{"formula": "orthorhombic LaAgSn2", "sg": "#63", "xc": "r2SCAN", "per-atom electron population of the occupied Sn(5s) states": 1.4, "DOS-weighted average of E − EF over occupied Sn 5s states [eV]": -7.72, "per-atom electron population of the occupied Sn(5p) states": 2.9, "DOS-weighted average of E − EF over occupied Sn 5p states [eV]": -2.97}
{"formula": "Ca2Pt4AgGa3", "sg": "P-4m2", "xc": "r2SCAN", "interband imaginary permittivity ε″ at 0.5 eV": 78, "interband imaginary permittivity ε″ at 0.75 eV": 55, "interband imaginary permittivity ε″ at 1 eV": 37, "interband imaginary permittivity ε″ at 1.25 eV": 34, "interband imaginary permittivity ε″ at 1.5 eV": 24, "interband imaginary permittivity ε″ at 2 eV": 15}
{"formula": "orthorhombic AuGeSe", "sg": "#29", "xc": "r2SCAN", "interband imaginary permittivity ε″ at 0.5 eV": 45, "interband imaginary permittivity ε″ at 0.75 eV": 24, "interband imaginary permittivity ε″ at 1 eV": 17, "interband imaginary permittivity ε″ at 1.25 eV": 13, "interband imaginary permittivity ε″ at 1.5 eV": 23, "interband imaginary permittivity ε″ at 2 eV": 23}
{"formula": "orthorhombic Hf2RhPd5", "sg": "#55", "xc": "r2SCAN", "average partial charge on hafnium by Bader partitioning [e]": 1.82, "average partial charge on rhodium by Bader partitioning [e]": -0.70, "average partial charge on palladium by Bader partitioning [e]": -0.59}
{"formula": "cubic Cs4KZn3F12", "sg": "#229", "xc": "r2SCAN", "orbital-resolved DOS at EF for Zn 3d (eV⁻¹ per Zn atom)": 0.55, "orbital-resolved DOS at EF for F 2p (eV⁻¹ per F atom)": 0.32}
{"formula": "orthorhombic Ra(OH)Cl", "sg": "#62", "xc": "r2SCAN shifted to the HSE06 gap", "refractive index along the a axis at 589 nm": 1.78, "refractive index at 589 nm for light polarized along b": 1.79, "refractive index n in the crystallographic c direction at λ = 589 nm": 1.78}
{"formula": "YPd2Ga5", "sg": "Immm", "xc": "r2SCAN", "plasma energy [eV]": 5.18, "√⟨v_F²⟩ [×10⁵ m/s]": 7.94, "ρ0λ product [×10⁻¹⁶ Ω m²]": 15.3, "lowest plasma frequency ωp [eV]": 4.90, "highest plasma frequency ωp in any direction [eV]": 5.41, "best-axis ρλ [×10⁻¹⁶ Ω m²]": 14.1}
{"formula": "hexagonal PrAgSn", "sg": "#186", "xc": "r2SCAN", "Re(ε) at 633 nm": 0.91, "ε2 at 633 nm": 27}